DFT results

CaPdPt2O6 (Cmmm, #65), for T = 600 K | r²SCAN | median MFP of heat-carrying phonons 69 nm | median v_g of heat-carrying phonons 3.1 km s⁻¹ | median lifetime of heat-carrying phonons 17 ps
Zn2P2S7 (C2, #5), for T = 600 K | r²SCAN | median MFP of heat-carrying phonons 44 nm | median v_g of heat-carrying phonons 2.8 km s⁻¹ | median lifetime of heat-carrying phonons 14 ps
gamma-CuMoO4 (P-1), at 600 K | r²SCAN | median MFP of heat-carrying phonons 12 nm | median v_g of heat-carrying phonons 2.7 km s⁻¹ | median lifetime of heat-carrying phonons 3.6 ps
CsFe3(SeO3)2F6 (P-3m1, #164), for T = 300 K | r2SCAN+U | median MFP of heat-carrying phonons 5.6 nm | median v_g of heat-carrying phonons 2.3 km s⁻¹ | median lifetime of heat-carrying phonons 2.5 ps
L12 Fe3Ga (Pm-3m), at 600 K | r²SCAN | median MFP of heat-carrying phonons 5.7 nm | median v_g of heat-carrying phonons 2.8 km s⁻¹ | median lifetime of heat-carrying phonons 1.9 ps
Bi2CuIrO8 (Cmmm, #65), for T = 600 K | r²SCAN | median MFP of heat-carrying phonons 11 nm | median v_g of heat-carrying phonons 2.7 km s⁻¹ | median lifetime of heat-carrying phonons 3.7 ps
NiP2O6 (C2/c, #15), for T = 600 K | r2SCAN+U | median MFP of heat-carrying phonons 7.9 nm | median v_g of heat-carrying phonons 3.2 km s⁻¹ | median lifetime of heat-carrying phonons 2.4 ps
BaSnS3 (Pnma, #62), for T = 600 K | r2SCAN+rVV10 | median MFP of heat-carrying phonons 16 nm | median v_g of heat-carrying phonons 2.3 km s⁻¹ | median lifetime of heat-carrying phonons 6.6 ps